compound	space group	case	functional	remark	formation enthalpy [eV]
Mo2Ge3	C2/m	neutral Mo interstitial, 30-atom cell, Mo-rich	r2SCAN+D3(BJ)	doubtful: it includes the strain energy of another functional's geometry	0.1